First-principles data

compound & space group & case & method & remark & result \\
\hline
Fe2P-type Pd2Si & - & - & revPBE & - & density of states within about 0.4 eV of the Fermi level 0.206 states/eV per atom \\
HgIrO3 & Cmcm, No. 63 & - & DFT-PBE & doubtful & density of states within about 0.4 eV of the Fermi level 0.627 states/eV per atom \\
4H-BaRuO3 & - & zirconium at the ruthenium position, 1 out of 8 & DFT-r2SCAN & - & density of states within about 0.4 eV of the Fermi level 0.541 states/eV per atom \\
TiMo7N8 & P3m1, No. 156 & - & DFT-PBE & - & density of states within about 0.4 eV of the Fermi level 0.465 states/eV per atom \\
ordered HfSe0.5Te1.5 & P3m1, No. 156 & bismuth at the tellurium position (site 3 of 3), 1 out of 12 & DFT-PBE & - & density of states within about 0.4 eV of the Fermi level 0.468 states/eV per atom \\
PdNiZn2 & Pmmm & Fe substituting for Pd, 1 in 8 & DFT-PBE & - & density of states within about 0.4 eV of the Fermi level 0.396 states/eV per atom; spin polarisation near the Fermi level -16.83 %; net spin moment of the cell 1.961 μB; largest spin moment on one atom 2.356 μB \\
TaWS3Se & P3m1, No. 156 & niobium at the tantalum position, x_Nb = 25% & PBE+D3(BJ) & - & density of states within about 0.4 eV of the Fermi level 0.351 states/eV per atom \\
K3CoF6 & Fm-3m, No. 225 & - & DFT-PBEsol & doubtful & density of states within about 0.4 eV of the Fermi level 0.435 states/eV per atom; spin polarisation near the Fermi level -79.95 % \\
ordered Sn0.1Ge0.9 & Cm, No. 8 & - & AM05 & - & density of states within about 0.4 eV of the Fermi level 0.058 states/eV per atom \\
Co3Ir & Pm-3m, No. 221 & - & DFT-PBE & - & density of states within about 0.4 eV of the Fermi level 1.316 states/eV per atom; spin polarisation near the Fermi level -39.70 %; largest spin moment on one atom 1.778 μB \\
FeCu4Al5 & P4/mmm, No. 123 & ruthenium at the iron position, 1 out of 4 & WC & - & density of states within about 0.4 eV of the Fermi level 0.308 states/eV per atom \\
ReBiO4 & Cmcm, No. 63 & neutral oxygen vacancy (site 1 of 3), 24-atom simulation cell & DFT (LDA) & doubtful & density of states within about 0.4 eV of the Fermi level 0.269 states/eV per atom \\
PtSTe & P-3m1 & - & DFT (LDA) & - & density of states within about 0.4 eV of the Fermi level 0.435 states/eV per atom \\
hcp Cu & - & (0001) biaxial strain, ε_∥ = -1.2% & LDA (VWN) & doubtful & density of states within about 0.4 eV of the Fermi level 0.314 states/eV per atom \\
Ti3NbN4 & Cmmm, No. 65 & - & DFT-PBEsol & - & density of states within about 0.4 eV of the Fermi level 0.425 states/eV per atom; shear modulus (Hill average) 190.2 GPa; Young's modulus (Hill average) 473.2 GPa; Poisson's ratio (Hill average) 0.244 \\
Nb2CS2 & - & free-standing 2D crystal & DFT (LDA) & - & density of states within about 0.4 eV of the Fermi level 0.273 states/eV per atom \\